{"formula": "PuGa", "sg": "Immm, no. 71", "xc": "r²SCAN", "reflectivity (450 nm) [%]": 52, "reflectivity (550 nm) [%]": 55, "reflectivity (633 nm) [%]": 58, "reflectivity (650 nm) [%]": 58}
{"formula": "YPt2GaAl", "sg": "I-4m2, no. 119", "xc": "r²SCAN", "reflectivity (450 nm) [%]": 35, "reflectivity (550 nm) [%]": 64, "reflectivity (633 nm) [%]": 73, "reflectivity (650 nm) [%]": 73}
{"formula": "YRhAgIn", "sg": "F-43m, no. 216", "xc": "r²SCAN", "reflectivity (450 nm) [%]": 45, "reflectivity (550 nm) [%]": 46, "reflectivity (633 nm) [%]": 53, "reflectivity (650 nm) [%]": 53}
{"formula": "TlCu3S3", "sg": "Pm-3n", "xc": "r²SCAN", "reflectivity (450 nm) [%]": 24, "reflectivity (550 nm) [%]": 17, "reflectivity (633 nm) [%]": 9, "reflectivity (650 nm) [%]": 9}
{"formula": "Hf2Ni3Cu2", "sg": "C2/m, no. 12", "xc": "r²SCAN", "reflectivity (450 nm) [%]": 53, "reflectivity (550 nm) [%]": 55, "reflectivity (633 nm) [%]": 58, "reflectivity (650 nm) [%]": 60}
{"formula": "ScNi3Al9", "sg": "R32, no. 155", "xc": "r²SCAN", "reflectivity (450 nm) [%]": 55, "reflectivity (550 nm) [%]": 52, "reflectivity (633 nm) [%]": 51, "reflectivity (650 nm) [%]": 51}
{"formula": "Zr5Ir", "sg": "C2/m, no. 12", "xc": "r²SCAN", "reflectivity (450 nm) [%]": 55, "reflectivity (550 nm) [%]": 58, "reflectivity (633 nm) [%]": 59, "reflectivity (650 nm) [%]": 59}
{"formula": "Y4NBr3Cl2", "sg": "C2/m", "xc": "r2SCAN+rVV10", "reflectivity (450 nm) [%]": 34, "reflectivity (550 nm) [%]": 33, "reflectivity (633 nm) [%]": 34, "reflectivity (650 nm) [%]": 37}
{"formula": "Ba2CaAu3Sn4", "sg": "P-4m2", "xc": "r²SCAN", "reflectivity (450 nm) [%]": 47, "reflectivity (550 nm) [%]": 49, "reflectivity (633 nm) [%]": 53, "reflectivity (650 nm) [%]": 53}
{"formula": "Cs3Ag2CdBr9", "sg": "P-3m1, no. 164", "xc": "r2SCAN+rVV10", "reflectivity (450 nm) [%]": 6, "reflectivity (550 nm) [%]": 1, "reflectivity (633 nm) [%]": 11, "reflectivity (650 nm) [%]": 12}
{"formula": "Y2InB2", "sg": "Cmmm, no. 65", "xc": "r²SCAN", "reflectivity (450 nm) [%]": 49, "reflectivity (550 nm) [%]": 52, "reflectivity (633 nm) [%]": 56, "reflectivity (650 nm) [%]": 56}
{"formula": "ScRh5", "sg": "Cmmm, no. 65", "xc": "r²SCAN", "reflectivity (450 nm) [%]": 67, "reflectivity (550 nm) [%]": 69, "reflectivity (633 nm) [%]": 72, "reflectivity (650 nm) [%]": 72}
{"formula": "NbZn4", "sg": "Imma, no. 74", "xc": "r²SCAN", "reflectivity (450 nm) [%]": 44, "reflectivity (550 nm) [%]": 49, "reflectivity (633 nm) [%]": 51, "reflectivity (650 nm) [%]": 52}
{"formula": "CaNi4Ga6", "sg": "P-6m2, no. 187", "xc": "r²SCAN", "reflectivity (450 nm) [%]": 47, "reflectivity (550 nm) [%]": 61, "reflectivity (633 nm) [%]": 66, "reflectivity (650 nm) [%]": 67}
{"formula": "MgAgInGa", "sg": "R3m, no. 160", "xc": "r²SCAN", "reflectivity (450 nm) [%]": 68, "reflectivity (550 nm) [%]": 68, "reflectivity (633 nm) [%]": 66, "reflectivity (650 nm) [%]": 66}
{"formula": "NiRhIr4", "sg": "P4/mmm", "xc": "r²SCAN", "reflectivity (450 nm) [%]": 74, "reflectivity (550 nm) [%]": 76, "reflectivity (633 nm) [%]": 77, "reflectivity (650 nm) [%]": 77}
{"formula": "TaNbW", "sg": "Fmm2, no. 42", "xc": "r²SCAN", "reflectivity (450 nm) [%]": 52, "reflectivity (550 nm) [%]": 54, "reflectivity (633 nm) [%]": 56, "reflectivity (650 nm) [%]": 56}
{"formula": "Pt5GaBi", "sg": "P4/mmm, no. 123", "xc": "r²SCAN", "reflectivity (450 nm) [%]": 62, "reflectivity (550 nm) [%]": 66, "reflectivity (633 nm) [%]": 64, "reflectivity (650 nm) [%]": 64}
{"formula": "SrNi2Al9", "sg": "P6/mmm, no. 191", "xc": "r²SCAN", "reflectivity (450 nm) [%]": 64, "reflectivity (550 nm) [%]": 67, "reflectivity (633 nm) [%]": 64, "reflectivity (650 nm) [%]": 64}
{"formula": "La2Pd4Sn3Sb", "sg": "P-4m2", "xc": "r²SCAN", "reflectivity (450 nm) [%]": 34, "reflectivity (550 nm) [%]": 52, "reflectivity (633 nm) [%]": 55, "reflectivity (650 nm) [%]": 55}
{"formula": "NbMo2B4", "sg": "Immm", "xc": "r²SCAN", "reflectivity (450 nm) [%]": 50, "reflectivity (550 nm) [%]": 63, "reflectivity (633 nm) [%]": 71, "reflectivity (650 nm) [%]": 72}
{"formula": "Ca2IrPd3Ga4", "sg": "P-4m2, no. 115", "xc": "r²SCAN", "reflectivity (450 nm) [%]": 59, "reflectivity (550 nm) [%]": 68, "reflectivity (633 nm) [%]": 67, "reflectivity (650 nm) [%]": 68}
{"formula": "Sr4In3", "sg": "R-3", "xc": "r²SCAN", "reflectivity (450 nm) [%]": 52, "reflectivity (550 nm) [%]": 56, "reflectivity (633 nm) [%]": 59, "reflectivity (650 nm) [%]": 60}
{"formula": "Y2Pd6Si", "sg": "R-3m, no. 166", "xc": "r²SCAN", "reflectivity (450 nm) [%]": 52, "reflectivity (550 nm) [%]": 57, "reflectivity (633 nm) [%]": 54, "reflectivity (650 nm) [%]": 53}